DFT results

- Ti₄CoPd in P4/mmm, no. 123: HSE06 DOS within ~0.2 eV of E_F 0.519 states/eV per atom, spin polarization near the Fermi level 5.41 %, largest single-site spin moment (m_max) 1.651 Bohr magnetons
- Mg2Hf2Ti in I4/mmm: r2SCAN DOS within ~0.2 eV of E_F 0.659 states/eV per atom
- In₂SnGeSe₄ in P2/m, no. 10: mBEEF DOS within ~0.2 eV of E_F 0.392 states/eV per atom
- BaIrSiO₆ in P312, no. 149, +2% [11-20] uniaxial strain: PBEsol DOS within ~0.2 eV of E_F 0.590 states/eV per atom, spin polarization near the Fermi level 26.05 %, largest single-site spin moment (m_max) 0.523 Bohr magnetons
- ZrNiSi₂ in P4/nmm, no. 129, lattice fixed to that of TiNiSi₂: r2SCAN+SOC DOS within ~0.2 eV of E_F 0.543 states/eV per atom
- Rh3NiGa2 in P-3m1: MN15-L DOS within ~0.2 eV of E_F 0.636 states/eV per atom, spin polarization near the Fermi level -71.25 %, largest single-site spin moment (m_max) 1.013 Bohr magnetons
- BaCaZn₂Ge₂ in P-3m1, no. 164: r2SCAN DOS within ~0.2 eV of E_F 0.170 states/eV per atom
- NbW₂Ir₃ in P4/mmm, no. 123: rev-vdW-DF2 DOS within ~0.2 eV of E_F 0.622 states/eV per atom
- ZrTiTa₂Mo₆ in Amm2, no. 38, ε_biax = -1% in the (001) plane: HSE06 DOS within ~0.2 eV of E_F 0.672 states/eV per atom
- NbVW in I4mm, no. 107, lattice fixed to that of VCrW: SCAN+rVV10 DOS within ~0.2 eV of E_F 0.737 states/eV per atom, average Fermi velocity 6.074 10⁵ m/s
- CsBiN in C2/m, no. 12, ε_biax = +2% in the (010) plane: PBEsol DOS within ~0.2 eV of E_F 0.574 states/eV per atom, E_strained − E_unstrained 1.658 meV/atom, average of the two in-plane principal stresses (tension taken as positive) 0.332 GPa
- Ag₅Sn in C2, no. 5: vdW-DF3-opt2 DOS within ~0.2 eV of E_F 0.283 states/eV per atom
- Hf₂VMo₂ in R-3m, no. 166, +3.6% [11-20] uniaxial strain: LDA DOS within ~0.2 eV of E_F 1.133 states/eV per atom
- InGa in Fd-3m, no. 227: HISS+SOC DOS within ~0.2 eV of E_F 0.340 states/eV per atom
- Sn₂MoS₃Te₃ in P3m1, no. 156: r2SCAN+rVV10 DOS within ~0.2 eV of E_F 0.456 states/eV per atom
- TiNbCN in P2₁/m, no. 11: HISS DOS within ~0.2 eV of E_F 0.252 states/eV per atom
- LaSn₂ in Fd-3m, no. 227: r2SCAN+SOC DOS within ~0.2 eV of E_F 0.739 states/eV per atom
- LaIr₂B₂N in I4/mmm, no. 139, +0.8% [001] uniaxial strain: optB88-vdW DOS within ~0.2 eV of E_F 0.186 states/eV per atom, E_strained − E_unstrained 0.469 meV/atom, uniaxial stress (tension positive) 1.734 GPa
- Ge₃S₃SeTe₂ in P31m, no. 157, lattice fixed to that of Hf₃S₃SeTe₂: rev-vdW-DF2 DOS within ~0.2 eV of E_F 0.655 states/eV per atom
- NbRh in Pm-3m, no. 221, lattice fixed to that of MnRh: PBEsol DOS within ~0.2 eV of E_F 1.443 states/eV per atom, average Fermi velocity 4.681 10⁵ m/s
- W₂Al in P-3m1, no. 164: PBEsol DOS within ~0.2 eV of E_F 0.512 states/eV per atom, average Fermi velocity 5.864 10⁵ m/s, Hill-averaged shear modulus G_H 99.67 GPa, VRH Young's modulus 263.2 GPa, single-crystal elastic constant C11 415.8 GPa, single-crystal elastic constant C12 199.2 GPa
- VHf₂S₂Se₄ in C2, no. 5, lattice fixed to that of SnHf₂S₂Se₄: r2SCAN+rVV10 DOS within ~0.2 eV of E_F 0.368 states/eV per atom, spin polarization near the Fermi level 71.78 %, largest single-site spin moment (m_max) 1.464 Bohr magnetons
- W₂ReS₅Te in Cm, no. 8: LAK DOS within ~0.2 eV of E_F 0.441 states/eV per atom
- Y₂LaInO in P4/mmm, no. 123, lattice fixed to that of Y₂ScInO: r2SCAN DOS within ~0.2 eV of E_F 0.480 states/eV per atom, unscreened plasma energy averaged over polarisation directions 4.109 eV, basal-plane Drude plasma energy ħω_p 4.320 eV, bare c-axis plasma frequency ω_p,c 3.652 eV, ρ_0λ averaged over transport directions 16.11 10⁻¹⁶ Ω m², in-plane ρλ product 14.65 10⁻¹⁶ Ω m²